LDA run on bilayer of α-In2Se3 (fourfold side down) in AbBcA BcCaB stacking, stacking order: bottom → top, anions: uppercase (remark: not checked against measurements; rough, as the gap is nearly or fully closed; a layer's own planes slip at some shifts, so it may keep its form only by symmetry; a negative gap means that bands overlap) finished: calculated VBM–CBM gap = -0.08 eV
r2SCAN+rVV10 run on ZB ZnO containing 25% beryllium (cation basis), zero pressure, one Zn36Be12O48 SQS (remark: the same calculation in HSE06 missed its lab check) finished: calculated VBM–CBM gap (counting any defect levels) = 1.94 eV
HSE06 on r2SCAN+rVV10 geometries run on rutile TiO2 with 3 Hf for Ti in 8 formula units, one quasi-random cell, stress-free, space group Imm2 (remark: not checked against measurements) finished: calculated VBM–CBM gap = 3.92 eV
HSE06 on r2SCAN+rVV10 geometries run on zincblende Al0.75Sc0.25N with 12.5% Hf and 4.17% charge-compensating vacancies on the cation sublattice, zero pressure, one Al28Sc12Hf6N48 SQS (remark: this method missed its lab check) finished: calculated VBM–CBM gap (counting any defect levels) = 2.66 eV
rev-vdW-DF2 with spin-orbit coupling run on stack of MoS2, MoS2 and WS2 (bottom to top) in AbA CaC BcB stacking, stacking sequence read from the bottom up, capital letters denote anions, lattice-matched by strain (remark: not checked against measurements) finished: calculated VBM–CBM gap = 1.06 eV
HSE06 on r2SCAN+rVV10 geometries run on monolayer of BN atop a polar In2Te3 monolayer isostructural with α-In2Se3, √3×√3 on 1×1 cells, rotated by 30°, the polar layer strained to fit, the polar layer's dipole towards BN, which lies on its fourfold side (remark: not checked against measurements) finished: calculated VBM–CBM gap = 1.30 eV
LDA run on HfO2 + 6.25 at.% Ce (cation basis), orthorhombic Pbca, antipolar, film constrained in plane to the (111) net of the polar phase, biaxially strained by -2%, own lowest-energy orientation, alloy modeled by one Hf30Ce2O64 SQS (remark: not checked against measurements) finished: calculated VBM–CBM gap (counting any defect levels) = 2.41 eV
PBEsol run on antipolar orthorhombic Hf0.5Zr0.5O2 (space group Pbca) in which gadolinium and titanium substitute for 6.25% and 3.12% of the cations, respectively, and 1.56% of the oxygen sites are left empty to compensate, zero pressure, one Zr15Hf14Gd2TiO63 SQS (remark: not checked against measurements; 4f levels left out) finished: calculated VBM–CBM gap (counting any defect levels) = 3.23 eV
HSE06 on r2SCAN+rVV10 geometries run on Sc-substituted AlN in the layered hexagonal phase, kept flat, with Sc at 16.7% cation-site occupancy, epitaxial constraint: wurtzite-phase (0001), biaxial strain +2%, single quasirandom configuration, Al40Sc8N48 (remark: this method missed its lab check) finished: calculated VBM–CBM gap (counting any defect levels) = 3.24 eV
HSE06 on r2SCAN+rVV10 geometries run on Hf0.5Zr0.5O2 + 6.25 at.% Ti (cation basis), orthorhombic Pbca, antipolar, film constrained in plane to the (001) net of the polar phase, biaxially strained by -3%, own lowest-energy orientation, alloy modeled by one Hf15Zr15Ti2O64 SQS (remark: not checked against measurements) finished: calculated VBM–CBM gap (counting any defect levels) = 4.74 eV
HSE06 on r2SCAN+rVV10 geometries run on (Ca, Ti)-codoped w-AlN with Ca on 12.5% and Ti on 12.5% of cation sites, zero pressure, one Al36Ca6Ti6N48 SQS (remark: this method missed its lab check) finished: calculated VBM–CBM gap (counting any defect levels) = 2.33 eV
HSE06 run on wurtzite ZnO with Li on 4.17% of the cation sites and Al on 4.17% of the cation sites, stress-free, one quasi-random Zn44Li2Al2O48 cell (remark: this method missed its lab check) finished: calculated VBM–CBM gap (counting any defect levels) = 2.59 eV